Task: estimate the DFT (LDA) result for Ag2Cu3Al3 (space group R32, No. 155).
Answer: volume 13.8 Å³ per atom

Q: What does DFT-HSE06 give for ScTiSnN (space group P-6m2, No. 187)?
A: The density of states N(E) averaged over approximately E_F ± 0.2 eV is 0.399 states/eV per atom.

Task: estimate the SOGGA result for Y3AuZn2 (space group P-3m1, No. 164).
Answer: volume 21.8 Å³ per atom

Task: estimate the optB86b-vdW result for RhCu (space group Amm2, No. 38).
Answer: density of states N(E) averaged over approximately E_F ± 0.2 eV 1.378 states/eV per atom